{"compound": "fluorine substituting for oxygen in amorphous indium zinc oxide with In:Zn = 1:5", "system": "O site, d(O–Zn) = 1.93, 1.99, 2.04, 2.07 Å in the pristine structure", "method": "DFT-r2SCAN", "remark": "a learned potential made the glass; not checked against measurements; one site in one model; one of its charges may have a lower form; in a larger cell the conduction band may take its electrons", "(+1/-1) level's depth below the conduction band minimum [eV]": -1.50}
{"compound": "non-crystalline In–Ga–Zn oxide with [In]:[Ga]:[Zn] = 1:4:1", "system": "O atom (bonded to 2 Ga and 1 Zn; 3.82 Å from the defect) at an O vacancy holding one H (charge +1; as H on metal; the missing O was bonded to 1 In, 1 Ga and 1 Zn; nearest metals Ga at 2.1 Å, Zn at 2.1 Å, In at 2.7 Å, Ga at 2.7 Å and Zn at 3.1 Å)", "method": "DFT-r2SCAN", "remark": "not checked against measurements; a learned potential made the glass; without the cell's charged background, about 0.2 eV higher per unit of positive charge; with the core hole its sign may differ", "initial-state ΔBE(O 1s) vs. the O mean in the defect-free film [eV]": 0.41, "initial-state O 1s core-level shift (CLS) from the same atom's binding energy in the pristine structure [eV]": -0.01}
{"compound": "O2 adsorbed on Ru(10-15) precovered with 2.4 Me-amd per nm²", "system": "1.69 nm² cell, Me-amd: N,N'-dimethylacetamidinate", "method": "optB88-vdW//rev-vdW-DF2", "remark": "the same calculation in rev-vdW-DF2 missed its lab check on clean surfaces; an adsorbed state may be short-lived; it may split as it lands; the clean surface's cell may differ in width", "weakening of adsorption relative to the clean surface (positive if weaker) [eV]": 0.49}
{"compound": "the gas-phase ligand exchange SiHI2CH2CH3 + Zn(C2H5)2 → SiI2(CH2CH3)2 + ZnH(C2H5)", "method": "r²SCAN-D4//ωB97X-D3(BJ)", "remark": "not checked against measurements", "enthalpy of activation at 298 K (singlet pathway, from separated reactants) [kJ/mol]": 92.0}
{"compound": "quartz (SiO2)", "space_group": "P3221, no. 154", "system": "arsenic atom occupying a silicon lattice site paired with a zirconium atom occupying a silicon lattice site, charge 0, spin 1/2, about C1 symmetry, nucleus: Zr with 5 O at 1.92 to 2.84 Å, part of the defect, 3.25 Å from the atom with the most spin", "method": "DFT-HSE06", "remark": "this charge is never the stable one; the isotropic part is numerically unsure by about 3 MHz; the isotropic part lacks core polarization", "smallest-magnitude principal value of the ⁹¹Zr hyperfine tensor [MHz]": -0.79, "⁹¹Zr principal hyperfine coupling constant of intermediate magnitude [MHz]": -0.90, "largest-magnitude principal value of the ⁹¹Zr hyperfine tensor [MHz]": -1.47}
{"compound": "the reaction Ni(CH2CHCH2)2* → Ni(CH2CHCH2)(CH2CCH2)* + H* on Si-terminated NiSi2(111) precovered with 7.8 Cl per nm²", "system": "1.15 nm² cell", "method": "optB88-vdW//rev-vdW-DF2", "remark": "the same calculation in rev-vdW-DF2 missed its lab check on clean surfaces' barriers; the surface itself rearranges; the layer rearranges into a higher form than its reference, and a lower one may exist", "apparent activation energy relative to the gas-phase reactant [eV]": 1.82}
{"compound": "cubic TiN", "space_group": "Fm-3m, no. 225", "system": "(100) cleavage through a layer of substitutional Si on N sites, 2.79 Si/nm² (1 per 4 in-plane primitive cells), charge-neutral cell, cleavage between planes 2.12 Å apart, Ti and N outermost on both faces, Si on the relaxed post-cleavage surface", "method": "DFT-r2SCAN", "q_Bader(Si) [e]": -1.28, "d_min(Si-Ti) [Å]": 2.509, "Si height above the topmost host atom [Å]": 1.06}
{"compound": "(110)-oriented silicon in which every top surface atom carries one H atom", "system": "etch step (*Si)(*SiH)2SiCl + HF(g) → (*Si)(*SiH)SiClF + *SiH2 (HF breaking the Si-Si chain bond), cell area 1.25 nm²", "method": "r²SCAN+rVV10", "remark": "this method missed its lab check on barriers", "ΔE‡ relative to the adsorbed reactants [eV]": 2.12, "ΔE‡ measured from the separated reactants [eV]": 1.88, "energy barrier for the reverse reaction [eV]": 1.69}
{"compound": "ordered Hf0.5Zr0.5O2", "space_group": "Cmmm, no. 65", "system": "cerium atom occupying a zirconium lattice site, chemical potentials referenced to the elemental phases", "method": "r²SCAN with HSE06 band edges", "remark": "not checked against measurements", "midgap formation energy [eV]": 0.88, "energetically most favorable charge state, Fermi level halfway between VBM and CBM [e]": 0.00}
{"compound": "γ-InSe (R3m) doped with Si on 2% of the In sites (3.4×10²⁰ cm⁻³)", "system": "bulk layered crystal, periodic neutral dopants, site beside 3 Se and 1 In (lower half of its layer, along z), undoped r2SCAN+rVV10 lattice, site symmetry 3m, no SOC", "method": "TASK on r²SCAN+rVV10 geometries", "remark": "the same calculation in HSE06 missed its lab check; another form is close in energy, and other methods may prefer it; the sampled k-points may miss some valleys", "optical m* for n-type carriers [m_e]": 0.387, "intraband plasma frequency [eV]": 1.10}
{"compound": "amorphous In-Ga-O with In:Ga = 2:1", "system": "In atom (bonded to 5 O; 2.90 Å from the defect) at interstitial H (charge +1; as a hydroxyl; nearest metals In at 2.5 Å, In at 2.7 Å, Ga at 2.7 Å, In at 2.7 Å and In at 2.9 Å)", "method": "DFT-r2SCAN", "remark": "not checked against measurements; a learned potential made the glass; without the cell's charged background, about 0.2 eV higher per unit of positive charge; with the core hole its sign may differ", "initial-state ΔBE(In 1s) vs. the In mean in the defect-free film [eV]": -0.31, "initial-state In 1s core-level shift (CLS) from the same atom's binding energy in the pristine structure [eV]": 0.24}
{"compound": "Rh at the Σ13 (510)[001] symmetric tilt grain boundary in bcc Mo", "system": "one solute atom per 0.76 nm²", "method": "DFT-PBEsol", "remark": "only its sign in r2SCAN was checked against measurements", "change in Griffith work of interfacial separation per solute atom (Rice-Wang, negative if embrittling), solute kept at the site where cleavage finds it [eV]": -0.64}
{"compound": "orthorhombic Mo2C", "space_group": "Pbcn, no. 60", "system": "interstitial chromium", "method": "PBEsol on r²SCAN geometries", "remark": "not checked against measurements", "solution energy of Cr relative to bulk Cr [eV]": 4.19}
{"compound": "bare, unpassivated (001) surface of the C54 polymorph of TiSi2", "system": "O atom (in C3CoO3; bonded to C) of reacted Co(CO)3(NO) (split into C3CoO3 (on Si and Ti), N (on Si and Ti) and O (on Si and Ti)), adsorbate coverage of 0.64 per nm²", "method": "RPBE ΔSCF on r²SCAN+rVV10 geometries", "remark": "its lab check passed, but had no case like this; the thin slab distorts; the surface is metastable, as it has a lower form; other products may be lower", "binding energy of the O 1s photoemission line (zero at the Fermi level, calibrated using one measured line) [eV]": 532.53}
{"compound": "amorphous In2O3", "system": "O atom (of a hydroxyl; neighbours In at 2.16 Å (which has 6 O), In at 2.19 Å (5 O), In at 2.63 Å (6 O); H at 0.978 Å; 0.98 Å from the defect) at two interstitial H from a split H2 (charge 0; as one H on metal and a hydroxyl; the metals nearest to either H are In at 1.9 Å, In at 2.1 Å, In at 2.6 Å, In at 2.6 Å and In at 3.1 Å)", "method": "LAK on r²SCAN geometries", "remark": "such values missed their lab check; a learned potential made the glass; includes a lasting rearrangement of the glass; the sign means little, as η is near 1", "¹⁷O quadrupolar coupling constant C_Q [MHz]": -5.49, "asymmetry parameter of the nuclear quadrupole interaction": 0.84}
{"compound": "CH3CH2C on the (101) face of Al/Cu-terminated θ-CuAl2", "method": "RPBE//rev-vdW-DF2", "remark": "the same calculation in rev-vdW-DF2 missed its lab check", "formation energy with CH4(g) and H2(g) as reference states [eV]": 3.77}
{"compound": "cleavage of hydrogen from surface-bound CH3CH2CH3, with CH3CH2CH2 and H both staying adsorbed, on NiAl(100) terminated by aluminum", "method": "rev-vdW-DF2", "remark": "not checked against measurements", "ΔEr (each adsorbed species calculated separately) [eV]": -0.60}
{"compound": "Sb_n cluster (n = 2) on a 4H-SiC(0001) slab with all top Si atoms singly H-terminated", "system": "most favorable adsorption geometry found, cluster unreacted with the surface", "method": "HSE06+D3(BJ)//r²SCAN+rVV10", "remark": "the same calculation in r2SCAN+rVV10 missed its lab check", "binding energy per atom relative to free atoms (positive = bound) [eV]": 1.61}
{"compound": "rutile GeO2", "system": "technetium atom occupying a germanium lattice site, charge 0, spin 3/2, about D2h symmetry", "method": "PBEsol on HSE06 geometries", "spin population summed over all Ge atoms [electrons]": 0.07, "spin population summed over all O atoms [electrons]": 0.73, "spin population summed over all Tc atoms [electrons]": 2.19}
{"compound": "single scandium atom substituted into the tungsten lattice 3.1 Å beneath the (100) face", "method": "rev-vdW-DF2", "remark": "this method missed its lab check on pure metals", "substitution energy E_sub (Sc on the W site, elemental solid reference states) [eV]": 0.10, "energy of the impurity at this site relative to the same kind of site 4.6 Å deep (negative means more stable here) [eV]": -0.51}
{"compound": "clean Ge(001) 2×1", "system": "reaction SiF4(g) → SiF3* + F* (dissociative adsorption; the two halves go to the two atoms of one dimer) at whichever two nearby dimer atoms give the lowest path (bare Ge and bare Ge), 2.56 nm² supercell", "method": "transition-state theory on RPBE//r²SCAN+rVV10", "remark": "r2SCAN+rVV10 missed its lab check on barriers", "common logarithm of the barrier-crossing frequency per free site, in s⁻¹, from the gas at 1 Torr and 300 °C": -7.2, "common logarithm of the barrier-crossing frequency per free site, in s⁻¹, from the gas at 1 Torr and 400 °C": -5.9, "common logarithm of the barrier-crossing frequency per free site, in s⁻¹, from the gas at 1 Torr and 500 °C": -4.8}
{"compound": "α-Al2O3", "space_group": "R-3c", "system": "Ga on Al's site next to Si on Al's site, charge 0, spin 1/2, about C3 symmetry, nucleus: Al with 6 O at 1.84 to 2.01 Å, 3.31 Å from the atom with the most spin, mean of 3 alike", "method": "PBEsol on HSE06 geometries", "remark": "this charge is never the stable one", "²⁷Al quadrupolar coupling constant [MHz]": -4.95, "Voronoi spin population of the atom [electrons]": 0.002}
{"compound": "AlN", "space_group": "P63mc", "system": "ordered alloy with Sn on 1 of 8 Al sites, wurtzite structure, neutral Al7SnN8 cell of symmetry Cm, in tension along [0001], other stresses relaxed", "method": "DFT-r2SCAN", "remark": "the cell distorts with no load, and only one orientation of that was followed", "transverse strain ε⊥ orthogonal to [-12-10] and the load under an applied tensile strain of 1% [%]": -0.2, "transverse strain ε⊥ orthogonal to [-12-10] and the load under an applied tensile strain of 2.5% [%]": -0.6, "transverse strain ε⊥ orthogonal to [-12-10] and the load under an applied tensile strain of 5% [%]": -1.1, "transverse strain ε⊥ orthogonal to [-12-10] and the load under an applied tensile strain of 7.5% [%]": -1.5, "transverse strain ε⊥ orthogonal to [-12-10] and the load under an applied tensile strain of 10% [%]": -1.7, "transverse strain ε⊥ orthogonal to [-12-10] and the load under an applied tensile strain of 11.2% [%]": -1.8}
{"compound": "a shorted capacitor of tetragonal (P4mm) BaTiO3 (001) on SrO-ended SrRuO3(001) and under Ir(001)", "system": "17 cation planes thick, ending in TiO2, cubic perovskite SrRuO3 and fcc Ir strained to fit the film, abrupt single-domain model, polarized away from the top interface, planes counted from the interface that the polarization points away from", "method": "r²SCAN+rVV10", "remark": "not checked against measurements", "g(EF) for cation layer 13 [per eV per cation]": 0.00024, "g(EF) for cation layer 14 [per eV per cation]": 2.2e-05, "g(EF) for cation layer 15 [per eV per cation]": 0.0032, "g(EF) for cation layer 16 [per eV per cation]": 0.0012, "g(EF) for cation layer 17 [per eV per cation]": 0.059}